Computed values

Sn(CH3)3F + HF → Sn(CH3)2F2 + CH4 TS (protolysis, gas phase), along the singlet reaction coordinate by ωB97X-D3(BJ) => Sn-C distance (breaking bond) 2.34 Å, Sn-C Mayer bond order (breaking bond) 0.63, H-F distance (breaking bond) 1.22 Å, H-F Mayer bond order (breaking bond) 0.38, Sn-F distance (forming bond) 2.26 Å, Sn-F Mayer bond order (forming bond) 0.36